Computed values

Q: What does PET-OMAD-S+D3(BJ) (machine-learned potential) give for chalcopyrite BeSnAs2 (ε_[110] = +0.5%, uniaxial) (remark: without LO-TO splitting)?
A: The highest Γ-point phonon frequency is 558 cm-1.